| compound | space group | case | functional | remark | result |
|---|---|---|---|---|---|
| C on O's site in a stack of amorphous HfO2 and amorphous SiO2 between TiN(001) electrodes with 1.7 more O per nm² | - | 2.1 Å from the electrode's outer plane at interface 1 (with the amorphous HfO2), at a site bonded to 2 Hf + 1 Ti, 8.6×10¹³ per cm² | PBEsol | one site in one model; includes a wider rearrangement of the stack; not checked against measurements | formation energy at the electrode Fermi level, referenced to graphite and molecular O$_{2}$ 7.22 eV |
| gaseous InOF | - | name: fluorooxoindium | binary-encounter-Bethe (BEB) theory on Hartree-Fock orbitals with an ωB97M-V threshold | not checked against measurements | total electron-impact ionization cross section Q$_{ion}$(70 eV) 6.58 Å²; total electron-impact ionization cross section Q$_{ion}$(100 eV) 6.78 Å²; total electron-impact ionization cross section Q$_{ion}$(200 eV) 5.99 Å²; total electron-impact ionization cross section Q$_{ion}$(500 eV) 3.89 Å²; total electron-impact ionization cross section Q$_{ion}$(1000 eV) 2.47 Å² |
| baddeleyite-type hafnium oxide | - | Mg–H complex (Mg$_\text{Hf}$–H$_\text{i}$), charge -1, atom: O with 3 Hf at 2.09 to 2.22 Å and 1 Mg at 2.14 Å, 2.1 Å from the defect | PBEsol ΔSCF on r2SCAN geometries | such values missed their lab check | ΔE$_{B}$(O 1s) relative to the same site in the perfect lattice -0.61 eV; O 1s binding energy minus its site-averaged value in the defect-free lattice -0.38 eV |
| gaseous MeSH | - | name: methanethiol | binary-encounter-Bethe (BEB) theory on Hartree-Fock orbitals with an ωB97M-V threshold | - | peak electron-impact TICS 7.09 Å² |
| low quartz (silica) | - | substitutional Zn on the Si site, charge -1, spin 1/2, about C2 symmetry, nucleus: Si with 4 O at 1.59 to 1.63 Å, 1.59 Å from the atom with the most spin, mean of 2 alike | PBEsol on HSE06 geometries | the isotropic part lacks core polarization | ²⁹Si a$_{iso}$ 6.36 MHz; b(²⁹Si) (A∥ = a + 2b) -0.66 MHz |
| an O vacancy near the interface of amorphous HfO2 on amorphous InGaZnO4 | - | 2.7 Å into the amorphous InGaZnO4 from interface 1, at a site bonded to 1 Ga + 1 In + 1 Zn | HSE06 | one site in one model; a lower structure may be missing; this method missed its lab check | U_eff (q = +1) -0.54 eV |
| HF$_{2}$⁻-induced splitting of Hf(OH)$_{3}$-OHf(OH)$_{3}$ (HfO$_{2}$ model cluster) at its Hf–O bond under aqueous conditions | - | with 3 extra explicit water molecules and 1 M etchant, route where the new group first attaches to the metal | r2SCAN-D4/SMD//B3LYP-D4 | this method missed its lab check; includes the metal's uptake of water; the metal may hold too few waters; forms with a further bridge, which can be much lower, were left out | G$_{rel}$ of intermediate 3 (bond intact, new non-H2O ligand on metal, zero at separated reactants, 25 °C) -164.4 kJ/mol; ΔG$_{TS4}$ relative to the sum of the isolated reactants (Hf-O scission, T = 25 °C) -119.3 kJ/mol; ΔG of the product complex vs. separated reactants (25 °C) -126.6 kJ/mol |
| HfSiO4 | I41/amd | vacancy of O next to interstitial H, charge -2, spin 1/2, about C1 symmetry | r2SCAN on HSE06 geometries | - | spin population summed over all H atoms 0.12 electrons; spin population summed over all Hf atoms 0.54 electrons; spin population summed over all O atoms 0.23 electrons; spin population summed over all Si atoms 0.10 electrons |
| F/Si(100)-(2×1) (1 ML, one F per dimer atom) | - | In atom (in C2H6In; bonded to 2 C, and to F of the surface) of reacted InMe3 (split into C2H6FIn (with F from the slab, with no bond to the surface) and CH3 (on Si)), surface coverage 0.85 nm⁻² | r2SCAN on r2SCAN+rVV10 geometries | other products may be lower | ground-state partial charge on In from Bader analysis 1.43 e; Bader charge of In with the core hole (hole charge included) 1.86 e; Bader electrons gained by the adsorbate upon core-hole creation (overestimates the charge transfer) 0.18 |
| CH$_{3}$N(CH$_{3}$)CHCH$_{2}$* on NiSi(010) (Ni/Si termination, cell with b < a < c) | - | - | rev-vdW-DF2 | this method missed its lab check on binding energies | harmonic Gibbs free energy of adsorption at 10 Pa and 200 °C -0.52 eV; harmonic Gibbs free energy of adsorption at 10 Pa and 300 °C -0.21 eV; harmonic Gibbs free energy of adsorption at 10 Pa and 400 °C 0.09 eV |
| gaseous NClBr | - | name: bromochloronitrogen | ωB97M-V//ωB97X-D3(BJ) | - | N 2p contribution to the hole orbital after ionisation without geometry relaxation 54 %; Br 4p contribution to the hole orbital after ionisation without geometry relaxation 23 %; Cl 3p contribution to the hole orbital after ionisation without geometry relaxation 21 %; RMS radius of the vertically ionized orbital 1.6 Å |
| ZrO$_{2}$:(Al,Ta) in the polar Pca2₁ phase, on 6.25% and 6.25% of cation sites respectively | - | zero stress, single Zr$_{28}$Al$_{2}$Ta$_{2}$O$_{64}$ SQS cell, homogeneous polarization switching with polar and spacer layers interchanged | r2SCAN | not checked against measurements; another path to the same state is lower | ferroelectric switching barrier 32.9 meV per formula unit |